[r2SCAN meta-GGA] ScNi₂In in P6₃/mmc: modulus of the nickel nuclear quadrupole coupling e²Qq/h = 11.5 MHz, highest Ni NQR frequency = 5.74 MHz, V_zz(In) = 19.2 ×10²¹ V/m², asymmetry parameter of the electric field gradient at In = 0.00, modulus of the indium nuclear quadrupole coupling e²Qq/h = 358 MHz, highest In NQR frequency = 59.7 MHz
[r2SCAN meta-GGA] CaAu₁₀In in Pmmm: modulus of the indium nuclear quadrupole coupling e²Qq/h = 261 MHz, highest In NQR frequency = 43.1 MHz
[r2SCAN meta-GGA] Sr₂Ag₃ZnSn₄ in P4̄m2: modulus of the zinc nuclear quadrupole coupling e²Qq/h = 5.16 MHz, highest Zn NQR frequency = 1.55 MHz
[r2SCAN meta-GGA] CsZnPO₄ in Pna2₁: modulus of the zinc nuclear quadrupole coupling e²Qq/h = 5.38 MHz, highest Zn NQR frequency = 1.54 MHz, V_zz(P) = 0.27 ×10²¹ V/m², asymmetry parameter of the electric field gradient at P = 0.88
[r2SCAN+U] CuBe2F6 in C2/c: modulus of the beryllium nuclear quadrupole coupling e²Qq/h = 0.205 MHz, highest Be NQR frequency = 0.103 MHz
[r2SCAN meta-GGA] SrCa2Cu in Cmcm: modulus of the calcium nuclear quadrupole coupling e²Qq/h = 0.467 MHz, highest Ca NQR frequency = 0.095 MHz, V_zz(Cu) = 2.40 ×10²¹ V/m², asymmetry parameter of the electric field gradient at Cu = 0.92, modulus of the copper nuclear quadrupole coupling e²Qq/h = 12.7 MHz, highest Cu NQR frequency = 7.21 MHz
[r2SCAN meta-GGA] Mg₂TiRh₂ in Cmmm: modulus of the titanium nuclear quadrupole coupling e²Qq/h = 7.00 MHz, highest Ti NQR frequency = 1.49 MHz, V_zz(Rh) = -2.89 ×10²¹ V/m², asymmetry parameter of the electric field gradient at Rh = 0.29
[r2SCAN meta-GGA] ZrNi4Ge2 in P42/mnm: modulus of the nickel nuclear quadrupole coupling e²Qq/h = 2.26 MHz, highest Ni NQR frequency = 1.14 MHz, V_zz(Ge) = -3.09 ×10²¹ V/m², asymmetry parameter of the electric field gradient at Ge = 0.43, modulus of the germanium nuclear quadrupole coupling e²Qq/h = 14.7 MHz, highest Ge NQR frequency = 2.40 MHz
[r2SCAN meta-GGA] La₂Ni₃RuAs₄ in P4̄m2: modulus of the ruthenium nuclear quadrupole coupling e²Qq/h = 86.4 MHz, highest Ru NQR frequency = 25.9 MHz
[r2SCAN+U] Sr₃NiRhO₆ in R3̄c: modulus of the oxygen nuclear quadrupole coupling e²Qq/h = 4.25 MHz, highest O NQR frequency = 1.14 MHz
[r2SCAN meta-GGA] 2H-LiNbS2 in P63/mmc: modulus of the niobium nuclear quadrupole coupling e²Qq/h = 24.2 MHz, highest Nb NQR frequency = 4.03 MHz, V_zz(S) = -2.12 ×10²¹ V/m², asymmetry parameter of the electric field gradient at S = 0.00, modulus of the sulfur nuclear quadrupole coupling e²Qq/h = 3.56 MHz, highest S NQR frequency = 1.78 MHz
[r2SCAN meta-GGA] NaLiHgO₂ in P3m1: modulus of the lithium nuclear quadrupole coupling e²Qq/h = 0.420 MHz, highest Li NQR frequency = 0.210 MHz
[r2SCAN meta-GGA] K₂Pd₃Ag in R3̄m: modulus of the palladium nuclear quadrupole coupling e²Qq/h = 113 MHz, highest Pd NQR frequency = 31.2 MHz, V_zz(Ag) = -14.1 ×10²¹ V/m², asymmetry parameter of the electric field gradient at Ag = 0.00
[r2SCAN meta-GGA] BaBiO₂Cl in Cmcm: modulus of the bismuth nuclear quadrupole coupling e²Qq/h = 430 MHz, highest Bi NQR frequency = 70.8 MHz, V_zz(O) = 6.02 ×10²¹ V/m², asymmetry parameter of the electric field gradient at O = 0.78, modulus of the oxygen nuclear quadrupole coupling e²Qq/h = 3.72 MHz, highest O NQR frequency = 1.02 MHz
[r2SCAN meta-GGA] Zr₃PdPt₂Ga₂Al in Amm2: modulus of the gallium nuclear quadrupole coupling e²Qq/h = 10.3 MHz, highest Ga NQR frequency = 5.63 MHz, V_zz(Al) = -0.65 ×10²¹ V/m², asymmetry parameter of the electric field gradient at Al = 0.85, modulus of the aluminum nuclear quadrupole coupling e²Qq/h = 2.30 MHz, highest Al NQR frequency = 0.624 MHz
[r2SCAN+rVV10] C18H22I2N2O7 in C2: modulus of the iodine nuclear quadrupole coupling e²Qq/h = 1835 MHz, highest I NQR frequency = 550 MHz
[r2SCAN+rVV10] ReSbOF₉ in P2₁/c: modulus of the antimony nuclear quadrupole coupling e²Qq/h = 167 MHz, highest Sb NQR frequency = 45.1 MHz, V_zz(O) = 4.10 ×10²¹ V/m², asymmetry parameter of the electric field gradient at O = 0.81, modulus of the oxygen nuclear quadrupole coupling e²Qq/h = 2.54 MHz, highest O NQR frequency = 0.692 MHz
[r2SCAN meta-GGA] V₂NiCu in P4/mmm: modulus of the nickel nuclear quadrupole coupling e²Qq/h = 0.417 MHz, highest Ni NQR frequency = 0.209 MHz, V_zz(Cu) = -2.06 ×10²¹ V/m², asymmetry parameter of the electric field gradient at Cu = 0.00, modulus of the copper nuclear quadrupole coupling e²Qq/h = 11.0 MHz, highest Cu NQR frequency = 5.49 MHz
[r2SCAN meta-GGA] Rb2Li2RhO4 in C2/m: modulus of the lithium nuclear quadrupole coupling e²Qq/h = 0.225 MHz, highest Li NQR frequency = 0.115 MHz, V_zz(Rh) = -10.6 ×10²¹ V/m², asymmetry parameter of the electric field gradient at Rh = 0.88
[r2SCAN+rVV10] Cs₃BaGe₂Br₉ in P3̄m1: modulus of the germanium nuclear quadrupole coupling e²Qq/h = 0.448 MHz, highest Ge NQR frequency = 0.075 MHz
[r2SCAN meta-GGA] Sr2CaTi3O9 in P4/mmm: modulus of the calcium nuclear quadrupole coupling e²Qq/h = 0.145 MHz, highest Ca NQR frequency = 0.031 MHz
[r2SCAN+rVV10] C₁₄H₁₄Cl₂N₂O₄Pt in C2/c: modulus of the chlorine nuclear quadrupole coupling e²Qq/h = 39.5 MHz, highest Cl NQR frequency = 19.8 MHz
[r2SCAN meta-GGA] KAsO₃ in P2₁2₁2₁: modulus of the arsenic nuclear quadrupole coupling e²Qq/h = 150 MHz, highest As NQR frequency = 79.1 MHz
[r2SCAN+U] V2MoO6 in P42/mnm: modulus of the molybdenum nuclear quadrupole coupling e²Qq/h = 1.91 MHz, highest Mo NQR frequency = 0.562 MHz